DFT results

Task: estimate the r2SCAN result for Zr<sub>2</sub>AuBe<sub>2</sub> (P4/mbm).
Answer: shear modulus 80 GPa and Young's modulus 202 GPa

Task: estimate the PBEsol result for TiCo (Pm-3m).
Answer: volume 12.7 Å³/atom